{"formula": "SiO2", "sg": "Cc", "case": "+3% shear strain between [010] and [001]", "xc": "DFT-HSE06", "remark": "doubtful", "hole mass (harmonic mean over directions) [m_e]": 2.051}
{"formula": "ScF3", "sg": "P63/mmc", "case": "on the lattice of YF3", "xc": "WC", "hole mass (harmonic mean over directions) [m_e]": 2.696}
{"formula": "C3HClTe3", "sg": "P21/c", "case": "at 6 GPa", "xc": "rVV10", "hole mass (harmonic mean over directions) [m_e]": 0.906}
{"formula": "Ga4BPAs4", "sg": "Imm2", "xc": "DFT-PBEsol", "remark": "doubtful: the gap is so narrow that the bands may be inverted", "hole mass (harmonic mean over directions) [m_e]": 0.117}
{"formula": "TiO2", "sg": "P63/mmc", "xc": "DFT-PBEsol", "remark": "doubtful", "hole mass (harmonic mean over directions) [m_e]": 1.412, "experiment": "TiO2 (anatase, I41/amd): hole mass = 0.8 m_e"}
{"formula": "BaNb2O6", "sg": "Pmma", "case": "+0.8% biaxial strain in the (010) plane", "xc": "EV93", "remark": "doubtful", "hole mass (harmonic mean over directions) [m_e]": 2.336}
{"formula": "CsAlS2", "sg": "R-3m", "xc": "WC", "hole mass (harmonic mean over directions) [m_e]": 0.601}
{"formula": "RbKC2O2", "sg": "Cmcm", "case": "-3% uniaxial strain along [010]", "xc": "TASK", "remark": "doubtful", "hole mass (harmonic mean over directions) [m_e]": 3.102}
{"formula": "C16H8N2", "sg": "P-1", "case": "at 4 GPa", "xc": "DFT (LDA)", "hole mass (harmonic mean over directions) [m_e]": 1.879}
{"formula": "YbIn2O4", "sg": "C2/m", "xc": "DFT-PBEsol", "remark": "doubtful: it relaxed to a cell whose proportions differ from the given one's by over 8%; 4f levels left out", "hole mass (harmonic mean over directions) [m_e]": 1.579}
{"formula": "SrZnGe2O6", "sg": "R-3", "xc": "DFT-r2SCAN", "hole mass (harmonic mean over directions) [m_e]": 2.241}
{"formula": "Cs2UO2Cl4", "sg": "C2/m", "xc": "r²SCAN+D4", "remark": "doubtful", "hole mass (harmonic mean over directions) [m_e]": 6.452}